Simulation summary

PBEsol ΔSCF on r²SCAN+rVV10 geometries run on OH-terminated amorphous Al₂O₃ (7.2 OH nm⁻²), S atom (bonded to O of the surface; accepting 2 H bonds from O) of adsorbed atomic S, coverage 0.90 × 10¹⁴ cm⁻² (remark: not checked against measurements; one small patch, and a learned potential made the glass; the surface is metastable, as it has a lower form; at best metastable, as a reacted form is lower; less sure, as electrons probably drifted into a level that the hole pulls down) finished: S 2p3/2 core-level shift with respect to S bound to 2 H atoms in gaseous H₂S = -2.69 eV
r²SCAN+rVV10 run on adsorbed TaCl₅ on clean Pnma NiSi(010), with b the shortest cell edge, adsorbed as the whole molecule, 0.89 per square nanometre (remark: not checked against measurements; the thin slab distorts; the surface is metastable, as it has a lower form; at best metastable, as a reacted form is lower in r2SCAN+rVV10) finished: adsorption energy (negative if bound) = -2.35 eV
B2GP-PLYP-D3(BJ)//ωB97X-D3(BJ) run on gaseous MoO(NH2), name: amidooxomolybdenum (remark: not checked against measurements) finished: ionisation energy (vertical) = 7.58 eV, adiabatic IP = 7.52 eV
DFT (r2SCAN) run on melt-quenched amorphous InGaZnO₄ (quench rate 270 K/ps), O atom (bonded to 1 In and 2 Ga at 1.78 to 2.11 Å), quenched, defect-free, sample ID 5 (remark: such values missed their lab check; a learned potential made the glass) finished: electric quadrupole coupling constant C_Q of the O-17 nucleus = 5.30 MHz, η (EFG) = 0.48
B2GP-PLYP-D3(BJ)//ωB97X-D3(BJ) run on gaseous BCl2(OH), name: dichloro(hydroxy)borane (remark: not checked against measurements; the ion is at best metastable) finished: EA (adiabatic) = -0.31 eV, anion vertical electron detachment energy (VEDE) = 1.17 eV
r²SCAN on r²SCAN+rVV10 geometries run on clean Ru(0001), intact adsorbed BH3, coverage 0.99 × 10¹⁴ cm⁻² finished: work function Φ of the adsorbate/substrate system = 4.87 eV
CCSD(T)//ωB97X-D3(BJ) run on gas-phase dissociative ionization e⁻ + AlMe2(iBu) → AlMe2 + iBu⁺ (rearranged) + 2 e⁻ (remark: not checked against measurements) finished: 0 K thermochemical threshold energy = 9.98 eV
B3LYP-D4/C-PCM run on second transition state in the aqueous cleavage of the Si-Si bond of Si(SiH3)(OH)2-SiH3 (a cluster model of silicon) by water (helped by HF), 3 further explicit waters, etchant at 1 mol/L, direct path with no adduct; at this point: 2 H transfers finished: Si–Si distance to the leaving group = 4.153 Å, imaginary frequency (absolute value) = 1042 cm-1
HSE06 on r²SCAN geometries run on an extra Ir atom in amorphous SiO2, charge 0, mean over cells' lowest sites (remark: not checked against measurements; a learned potential made the glass) finished: E_sol vs. isolated Ir atom = -1.80 eV
r²SCAN+rVV10 run on free-standing (111) slab of polar orthorhombic (Pca21) HfO₂ with 5 cation layers, polar axis along c, 4 O replaced by NH on each surface per 45 Å² cell (remark: not checked against measurements; sensitive to the arrangement of H; the k-mesh can miss a band edge) finished: IE (positive polar face) = 3.03 eV, ionization energy (IE) at the face with negative polarization charge = 4.65 eV, electron affinity (positive polarization face) = 1.03 eV, EA (negative polar face) = 2.65 eV, computed E_gap (counting any surface states) = 2.00 eV
rev-vdW-DF2 run on clean W(110), ordered monolayer of the sulfonic acid C12H26O3S (R-SO3H → RSO3* + ½ H2, R = dodecyl), surface density 4.04 molecules per nm², 2 in each cell (remark: not checked against measurements) finished: monolayer formation energy per molecule from the uncoated substrate and the vapor (negative values favorable) = -3.36 eV, area-normalized reaction energy with respect to the uncoated substrate and the vapor (negative values favorable) = -13.6 eV/nm², bare-surface work function Φ0 = 5.07 eV
TASK on r²SCAN geometries run on P63mc 4H-SiC with 2.78% Ge occupancy of the C sublattice (1.3×10²¹ cm⁻³), ordered array of neutral impurities on quasi-cubic (k) sites, 4 nearest-neighbor Si, pure host's r2SCAN lattice, local symmetry 3m, spin-orbit coupling neglected (remark: not checked against measurements; another form is close in energy, and other methods may prefer it; the valence band edge is ill-defined) finished: computed mean energy of the Ge p level in the gap (above the valence band edge) = 0.22 eV, computed bottom of the Ge p level in the gap (above the valence band edge) = -0.45 eV, computed top of the Ge p level in the gap (above the valence band edge) = 0.73 eV, electron filling of the germanium p level in the bandgap = 100 %, share on Ge of the Ge p level in the gap = 27 %